[PBEsol on HSE06 geometries] SiO2 on the polar faces of 4H-SiC, C dangling bond (backed by three Si) with added NH2 (charge +1; spin moment 1 μB; 0.6 Å into the amorphous SiO2 from the interface at the C face (000-1) of 4H-SiC; nearest its centre are N at 0.1 Å, H at 1.0 Å and H at 1.1 Å) in a stack (remark: atoms' shifts narrowly missed their lab check; one small model of the interface): initial-state C 1s binding-energy shift caused by the defect (one atom 1.3 Å from the defect's centre) = 2.27 eV, initial-state Si 2p binding-energy shift caused by the defect (one atom 2.6 Å from the defect's centre) = 0.88 eV, initial-state O 1s binding-energy shift caused by the defect (one atom 2.7 Å from the defect's centre, the lower in value of 2 sorts there) = 0.47 eV, initial-state O 1s binding-energy shift caused by the defect (one atom 2.7 Å from the defect's centre, the higher in value of 2 sorts there) = 0.79 eV, initial-state Si 2p binding-energy shift caused by the defect (one atom 2.7 Å from the defect's centre) = 0.59 eV, initial-state Si 2p binding-energy shift caused by the defect (one atom 2.8 Å from the defect's centre) = 0.71 eV